- W3Mo5N8 (P3m1), at 2 GPa: DFT-r2SCAN average DOS within approximately ±0.4 eV of the Fermi level 0.349 states/eV per atom
- Hf3Zr3Al6C10 (P3m1), +3% biaxial strain in the (11-20) plane: DFT-PBE average DOS within approximately ±0.4 eV of the Fermi level 0.096 states/eV per atom, strain energy 27.59 meV per atom, average in-plane stress (σ_xx + σ_yy)/2 (tensile > 0) 11.63 GPa
- SnFe₂ (Cmmm, #65): DFT-PBEsol average DOS within approximately ±0.4 eV of the Fermi level 1.053 states/eV per atom, largest local magnetic moment (spin contribution) 1.744 μB
- Al₂FeLa₃O₉ (Cmmm, #65), under biaxial strain of +1.5% in the (001) plane: DFT (LDA) average DOS within approximately ±0.4 eV of the Fermi level 0.160 states/eV per atom, spin polarisation near the Fermi level -55.34 %, largest local magnetic moment (spin contribution) 3.507 μB
- Mo₇TaN₈ (P3m1, #156): DFT-r2SCAN average DOS within approximately ±0.4 eV of the Fermi level 0.408 states/eV per atom
- AlB2Sb3 (Cmc21), at 16 GPa: DFT (LDA) average DOS within approximately ±0.4 eV of the Fermi level 0.104 states/eV per atom
- ordered Zr₀.₂₅Ti₀.₇₅S₂ (P-4m2, #115): rSCAN average DOS within approximately ±0.4 eV of the Fermi level 0.141 states/eV per atom
- Hf2TaNbC4 (P4mm): DFT-PBEsol average DOS within approximately ±0.4 eV of the Fermi level 0.276 states/eV per atom
- ordered TaW₀.₅Mo₀.₅S₄ (Pmm2, #25), +2.4% strain along [100], no Poisson relaxation: DFT-PBE average DOS within approximately ±0.4 eV of the Fermi level 0.402 states/eV per atom
- HfTi3Si8 (Amm2), +6.75% shear strain between [100] and [010]: r2SCAN+rVV10 average DOS within approximately ±0.4 eV of the Fermi level 0.266 states/eV per atom
- ReMoW₂Te₈ (Pm, #6): rev-vdW-DF2 average DOS within approximately ±0.4 eV of the Fermi level 0.375 states/eV per atom
- orthorhombic BiNiO3 (Pnma), +1% biaxial strain in the (001) plane: DFT-PBE average DOS within approximately ±0.4 eV of the Fermi level 0.465 states/eV per atom
- VTa2NbS8 (Pmmm), -3% biaxial strain in the (001) plane, other dimensions held: RPBE average DOS within approximately ±0.4 eV of the Fermi level 0.524 states/eV per atom, spin polarisation near the Fermi level 13.06 %, largest local magnetic moment (spin contribution) 0.816 μB
- In₂NAs (Pm, #6): DFT (LDA) average DOS within approximately ±0.4 eV of the Fermi level 0.129 states/eV per atom
- ZrMo3Te8 (Pm), +1.2% uniaxial strain along [001]: DFT-r2SCAN average DOS within approximately ±0.4 eV of the Fermi level 0.481 states/eV per atom
- TiCrCuTe₄ (Ima2, #46): DFT-PBE average DOS within approximately ±0.4 eV of the Fermi level 0.393 states/eV per atom, spin polarisation near the Fermi level 17.51 %, largest local magnetic moment (spin contribution) 2.876 μB
- ordered TiNbSi₁.₂₅Ge₀.₇₅ (Pm, #6), uniaxially strained by -0.75% along [100]: DFT-PBE average DOS within approximately ±0.4 eV of the Fermi level 0.547 states/eV per atom
- Sr2PdAu3Ge4 (Ibam), Ibam order with 25% unlike pairs: DFT-r2SCAN average DOS within approximately ±0.4 eV of the Fermi level 0.375 states/eV per atom, configurational energy (C222 ordering taken as zero) -2.187 meV per atom
- Mn2SnSi (P-6m2): revTPSS (remark: doubtful) average DOS within approximately ±0.4 eV of the Fermi level 0.559 states/eV per atom, spin polarisation near the Fermi level -8.88 %
- NiCo₂VSi₂ (Pmc2₁, #26): DFT (LDA) average DOS within approximately ±0.4 eV of the Fermi level 0.964 states/eV per atom, spin polarisation near the Fermi level 14.02 %, largest local magnetic moment (spin contribution) 0.962 μB
- Ti₂NbHf₃C₆ (C2/m, #12): RPBE average DOS within approximately ±0.4 eV of the Fermi level 0.200 states/eV per atom
- NbW3S8 (P63/mmc): GFN1-xTB (tight binding) average DOS within approximately ±0.4 eV of the Fermi level 0.382 states/eV per atom, configurational energy (Pmm2 ordering taken as zero) 2.211 meV per atom
- Au10SnBi (C2), +1.6% uniaxial strain along [100], other dimensions held: DFT-PBE average DOS within approximately ±0.4 eV of the Fermi level 0.320 states/eV per atom, strain energy 2.159 meV per atom, uniaxial stress (tension positive) 2.206 GPa
- Zn₃Mn (P4/mmm, #123), under biaxial strain of +1.6% in the (001) plane: DFT-PBE average DOS within approximately ±0.4 eV of the Fermi level 0.409 states/eV per atom, largest local magnetic moment (spin contribution) 2.777 μB; vs measured: unstrained Zn3Mn (α): ordered moment = 2.5 μB (for Mn, neutron diffraction)